Computed values

(101)-oriented α-cristobalite SiO<sub>2</sub> with a single-silanol surface concentration of 4.9 × 10¹⁴ cm⁻², O atom (in C4H11O3Si; bonded to C and Si) of the adsorbed product of the step O-Si(OEt)3* + H2O → O-Si(OH)(OEt)2* + EtOH (earlier: Si(OEt)4 binds at O-H and loses OEt as EtOH), at a coverage of 0.61/nm²; HSE06 ΔSCF on r2SCAN+rVV10 geometries (remark: its lab check passed, but had no case like this; the product may have lower forms); oxygen 1s ionisation energy referred to the adsorbate-free surface's vacuum level after calibration against a single measured line 537.92 eV; O 1s relative binding energy (substrate line set to zero) -0.03 eV
amorphous HfO<sub>2</sub> bearing 6.7 OH groups per square nanometer, surface O atom (bonded to 2 H and Hf; donating an H bond to Cl, donating an H bond to O; 1.1 Å below the adsorbate-free surface's top heavy atom) beside intact adsorbed MoOCl4, at a coverage of 0.84/nm²; HSE06 ΔSCF on r2SCAN+rVV10 geometries (remark: its lab check passed, but had no case like this; one small patch, and a learned potential made the glass; at best metastable, as a reacted form is lower; a bond of the surface opens); oxygen 1s ionisation energy referred to the adsorbate-free surface's vacuum level after calibration against a single measured line 537.51 eV; O 1s relative binding energy (substrate line set to zero) 3.16 eV
bare amorphous InGaZnO4, surface O atom (bonded to 2 Zn, and to Si of the adsorbate; 0.6 Å below the adsorbate-free surface's top heavy atom) beside reacted Si(OEt)4 (split into C6H15O3Si (on O and Zn) and C2H5O (on Zn)), coverage 0.86 per nm²; HSE06 ΔSCF on r2SCAN+rVV10 geometries (remark: its lab check passed, but had no case like this; one small patch, and a learned potential made the glass; other products may be lower); oxygen 1s ionisation energy referred to the adsorbate-free surface's vacuum level after calibration against a single measured line 537.38 eV; O 1s relative binding energy (substrate line set to zero) 1.34 eV
bare amorphous Al2O3, O atom (bonded to O and Al of the surface) of adsorbed atomic O, coverage 0.90 per nm²; r2SCAN ΔSCF on r2SCAN+rVV10 geometries (remark: one small patch, and a learned potential made the glass; less sure, as electrons probably drifted into a level that the hole pulls down); oxygen 1s ionisation energy referred to the adsorbate-free surface's vacuum level after calibration against a single measured line 537.31 eV; O 1s relative binding energy (substrate line set to zero) 0.44 eV; final-state term of ΔE<sub>B</sub>(O 1s) relative to the substrate peak 0.06 eV